Simulation summary

Within DFT-r2SCAN, a Si vacancy with added 3 H near the interface of HfO2/SiO2 on Si(001) (3.0 Å inside the Si from interface 1, where its top (001) surface meets SiO2) (remark: one site in one model; not checked against measurements) is found to have a binding energy (positive if bound) relative to 3 separate atoms of interstitial H 6.5 Å into the Si (Fermi level at the CBM of Si) of 6.19 eV.